initially bare MgO(100), after replacing 0.7 O per nm² by 2 F each, reaction O(surface) + F2(g) → 2 F(surface) + 1/2 O2(g), 1.41 nm² cell; HSE06//r2SCAN+rVV10 (remark: not checked against measurements); mean reaction energy (from zero up to this coverage): -4.51 eV
S/Ni(100) with 12.5 S atoms nm⁻² adsorbed on the originally clean surface, reaction H2S(g) → S(surface) + H2(g), 0.96 nm² surface cell; RPBE//r2SCAN+rVV10 (remark: r2SCAN+rVV10 missed its lab check; a rebuilt layer, which a real surface needn't reach; its electronic state is in doubt; this coverage is unstable against its neighbours, or a lower structure was missed); mean reaction energy (from zero up to this coverage): -1.05 eV
rearranged form of amorphous Si3N4 with NH2 and NH, after replacing 2.6 NH2 per nm² by Br, reaction NH2(surface) + HBr(g) → Br(surface) + NH3(g), 1.16 nm² cell; rev-vdW-DF2//r2SCAN+rVV10 (remark: not checked against measurements; its edge-sharing tetrahedra may be unusually reactive; one patch of a glass that a learned potential made); mean reaction energy (from zero up to this coverage): -0.35 eV; mean reaction energy (from 1.7 per nm² up to this coverage): -0.18 eV
H/Al(100) with 18.9 H atoms nm⁻² adsorbed on the originally clean surface, reaction 1/2 H2(g) → H(surface), 1.27 nm² surface cell; rev-vdW-DF2//r2SCAN+rVV10 (remark: r2SCAN+rVV10 missed its lab check); mean reaction energy (from zero up to this coverage): 0.03 eV; mean reaction energy (from 12.6 per nm² up to this coverage): 0.06 eV
F/Mo(100) with 10.1 F atoms nm⁻² adsorbed on the originally clean surface, reaction 1/2 F2(g) → F(surface), 0.79 nm² surface cell; RPBE//r2SCAN+rVV10 (remark: r2SCAN+rVV10 missed its lab check; r2SCAN+rVV10's magnetism here may be an artefact); mean reaction energy (from zero up to this coverage): -3.94 eV; mean reaction energy (from 7.6 per nm² up to this coverage): -3.73 eV
H/Ge(100), coverage 4.7 H nm⁻², adsorbed on the clean p(2×2) buckled-dimer reconstruction, reaction 1/2 H2(g) → H(surface), 1.28 nm² surface cell; RPA@PBEsol//r2SCAN+rVV10 (remark: r2SCAN+rVV10 missed its lab check on metals); mean reaction energy (from zero up to this coverage): -0.54 eV
initially bare bixbyite Y2O3(111) surface at an adsorbed HCl coverage of 3.1 nm⁻², reaction HCl(g) → HCl(surface, split or whole), 1.94 nm² surface cell; r2SCAN+rVV10 (remark: not checked against measurements; a rebuilt layer, which a real surface needn't reach); mean reaction energy (from zero up to this coverage): -2.90 eV; mean reaction energy (from 1.5 per nm² up to this coverage): -2.40 eV
hydroxylated m-HfO2(-111) [2.3 terminal + 2.3 bridging OH nm⁻², 4.6 OH nm⁻² → Br], reaction OH(surface) + 1/2 Br2(g) → Br(surface) + 1/2 O2(g) + 1/2 H2(g), 1.31 nm² surface cell; RPBE//r2SCAN+rVV10 (remark: not checked against measurements); mean reaction energy (from zero up to this coverage): 1.76 eV
hydroxylated α-Al2O3(0001) with 15.3 bridge-bonded OH per nm², in which 0.7 OH per nm² have been substituted by F, reaction OH(surface) + 1/2 F2(g) → F(surface) + 1/2 O2(g) + 1/2 H2(g), 1.37 nm² surface cell; r2SCAN+rVV10 (remark: not checked against measurements); mean reaction energy (from zero up to this coverage): -1.06 eV
4H-SiC(0001), with one H on each top Si atom, after adsorbing 1.0 O per nm², reaction O(g) → O(surface), 0.98 nm² surface cell; rev-vdW-DF2//r2SCAN+rVV10 (remark: r2SCAN+rVV10 missed its lab check on metals; on the hexagonally stacked one of this polytype's two terraces); mean reaction energy (from zero up to this coverage): -6.39 eV
rearranged clean β-Ga2O3(010) + 15.3 adsorbed HF per nm², reaction HF(g) → HF(surface, split or whole), 1.37 nm² surface cell; HSE06//r2SCAN+rVV10 (remark: not checked against measurements; a rebuilt layer, which a real surface needn't reach); mean reaction energy (from zero up to this coverage): -1.19 eV; mean reaction energy (from 10.2 per nm² up to this coverage): -0.65 eV
pristine m-ZrO2(-111) after substitution of S for 6.8 O/nm², reaction O(surface) + 1/2 S2(g) → S(surface) + 1/2 O2(g), 1.33 nm² surface cell; HSE06//r2SCAN+rVV10 (remark: not checked against measurements); mean reaction energy (from zero up to this coverage): 1.89 eV
I/Cu(111) with 9.1 I atoms nm⁻² adsorbed on the originally clean surface, reaction 1/2 I2(g) → I(surface), 0.66 nm² surface cell; rev-vdW-DF2//r2SCAN+rVV10 (remark: r2SCAN+rVV10 missed its lab check; a rebuilt layer, which a real surface needn't reach); mean reaction energy (from zero up to this coverage): -1.14 eV; mean reaction energy (from 6.1 per nm² up to this coverage): 0.04 eV
Si0.5Ge0.5(100)-(2×1) with one Cl per dimer atom, after F substitution of 1.6 Cl per nm², reaction Cl(surface) + 1/2 F2(g) → F(surface) + 1/2 Cl2(g), 1.23 nm² surface cell; r2SCAN+rVV10 (remark: this method missed its lab check on metals; one random arrangement of the alloy); mean reaction energy (from zero up to this coverage): -2.02 eV
Si(111)(2×2) + 5.2 H/nm², adsorbed on the bare adatom–rest-atom surface, reaction H(g) → H(surface), 1.53 nm² surface cell; HSE06//r2SCAN+rVV10 (remark: r2SCAN+rVV10 missed its lab check on metals; a rebuilt layer, which a real surface needn't reach); mean reaction energy (from zero up to this coverage): -3.26 eV
(010) surface of NiSi (indexed in Pnma with b as the shortest axis), initially clean, following adsorption of 7.1 fluorine atoms per nm², reaction F(g) → F(surface), 1.13 nm² surface cell; r2SCAN+rVV10 (remark: not checked against measurements; a rebuilt layer, which a real surface needn't reach; the starting surface has a lower form); mean reaction energy (from zero up to this coverage): -5.36 eV
initially bare wurtzite ZnO(10-10), after replacing 1.5 O per nm² by S, reaction O(surface) + 1/2 S2(g) → S(surface) + 1/2 O2(g), 1.34 nm² cell; RPBE//r2SCAN+rVV10 (remark: not checked against measurements); mean reaction energy (from zero up to this coverage): 0.49 eV
Br adsorbed on clean RuAl(110), coverage 12.0 nm⁻², reaction 1/2 Br2(g) → Br(surface), 1.00 nm² surface cell; rev-vdW-DF2//r2SCAN+rVV10 (remark: r2SCAN+rVV10 missed its lab check; a rebuilt layer, which a real surface needn't reach; r2SCAN+rVV10's magnetism here may be an artefact); mean reaction energy (from zero up to this coverage): -1.60 eV; mean reaction energy (from 8.0 per nm² up to this coverage): -0.86 eV
Br-substituted, OH-terminated amorphous InGaZnO4 (rearranged, 6.9 OH nm⁻² replaced), reaction OH(surface) + HBr(g) → Br(surface) + H2O(g), 1.16 nm² surface cell; r2SCAN+rVV10 (remark: not checked against measurements; a rebuilt layer, which a real surface needn't reach; one patch of a glass that a learned potential made); mean reaction energy (from zero up to this coverage): -0.55 eV; mean reaction energy (from 5.2 per nm² up to this coverage): -0.22 eV
initially bare Ir(111), after adsorbing 1.3 S per nm², reaction 1/2 S2(g) → S(surface), 0.76 nm² cell; r2SCAN+rVV10 (remark: this method missed its lab check); mean reaction energy (from zero up to this coverage): -3.34 eV
initially bare GaN(10-10), after replacing 3.0 N per nm² by 3 Cl each, reaction N(surface) + 3/2 Cl2(g) → 3 Cl(surface) + 1/2 N2(g), 0.99 nm² surface cell; r2SCAN+rVV10 (remark: not checked against measurements; a rebuilt layer, which a real surface needn't reach); mean reaction energy (from zero up to this coverage): -5.76 eV
initially bare (10-10)-oriented AlN after a surface uptake of 3.2 × 10¹⁴ HCl/cm², reaction HCl(g) → HCl(surface, split or whole), 0.93 nm² surface cell; RPBE//r2SCAN+rVV10 (remark: not checked against measurements); mean reaction energy (from zero up to this coverage): -2.90 eV; mean reaction energy (from 2.2 per nm² up to this coverage): -2.59 eV
F/W(110) with 28.3 F atoms nm⁻² adsorbed on the originally clean surface, reaction F(g) → F(surface), 0.85 nm² surface cell; rev-vdW-DF2//r2SCAN+rVV10 (remark: r2SCAN+rVV10 missed its lab check; a rebuilt layer, which a real surface needn't reach); mean reaction energy (from zero up to this coverage): -4.69 eV
Br/Pt(111) with 11.2 Br atoms nm⁻² adsorbed on the originally clean surface, reaction Br(g) → Br(surface), 0.80 nm² surface cell; r2SCAN+rVV10 (remark: this method missed its lab check; a rebuilt layer, which a real surface needn't reach; r2SCAN+rVV10's magnetism here may be an artefact); mean reaction energy (from zero up to this coverage): -2.38 eV
initially clean TiN(100) with 2.8 nm⁻² N exchanged for O, reaction N(surface) + 1/2 O2(g) → O(surface) + 1/2 N2(g), 0.71 nm² surface cell; RPBE//r2SCAN+rVV10 (remark: not checked against measurements); mean reaction energy (from zero up to this coverage): -2.02 eV
O/Ru(10-10) with 4.4 O atoms nm⁻² adsorbed on the originally clean surface, reaction 1/2 O2(g) → O(surface), 0.92 nm² surface cell; RPBE//r2SCAN+rVV10 (remark: r2SCAN+rVV10 missed its lab check; r2SCAN+rVV10's magnetism here may be an artefact); mean reaction energy (from zero up to this coverage): -2.43 eV; mean reaction energy (from 2.2 per nm² up to this coverage): -2.44 eV
fluorinated rutile SnO2(110), with 4.7 terminal F and 4.7 bridging F per nm², after replacing 2.3 O per nm² by 2 F each, reaction O(surface) + 2 HF(g) → 2 F(surface) + H2O(g), 1.29 nm² cell; rev-vdW-DF2//r2SCAN+rVV10 (remark: not checked against measurements; a rebuilt layer, which a real surface needn't reach; sensitive to the slab's thickness); mean reaction energy (from zero up to this coverage): -0.15 eV; mean reaction energy (from 1.6 per nm² up to this coverage): -0.49 eV
alpha-cristobalite SiO2(101) initially bearing 4.9 × 10¹⁴ F/cm², with one O replaced by 2 F at each of 1.2 × 10¹⁴ sites/cm², reaction O(surface) + 2 HF(g) → 2 F(surface) + H2O(g), 1.63 nm² surface cell; HSE06//r2SCAN+rVV10 (remark: not checked against measurements); mean reaction energy (from zero up to this coverage): -0.70 eV; mean reaction energy (from 0.6 per nm² up to this coverage): -0.74 eV
initially bare CoSi2(111), ending in a Si-Co-Si trilayer, after adsorbing 16.4 F per nm², reaction F(g) → F(surface), 1.10 nm² surface cell; RPBE//r2SCAN+rVV10 (remark: not checked against measurements; a rebuilt layer, which a real surface needn't reach; r2SCAN+rVV10's magnetism here may be an artefact); mean reaction energy (from zero up to this coverage): -4.61 eV
H adsorbed on clean NiAl(110), coverage 4.3 nm⁻², reaction H(g) → H(surface), 0.92 nm² surface cell; r2SCAN+rVV10 (remark: this method missed its lab check); mean reaction energy (from zero up to this coverage): -2.78 eV
H adsorbed on clean InP(110), coverage 5.4 nm⁻², reaction 1/2 H2(g) → H(surface), 1.47 nm² surface cell; rev-vdW-DF2//r2SCAN+rVV10 (remark: r2SCAN+rVV10 missed its lab check on metals); mean reaction energy (from zero up to this coverage): -0.17 eV; mean reaction energy (from 4.1 per nm² up to this coverage): -0.27 eV